Calculated properties

(10-11)-oriented Eu3As2S8 surface in R-3c, top layer S, then As, from the bulk band edges
functional: r²SCAN+rVV10
electron affinity χ: 4.45 eV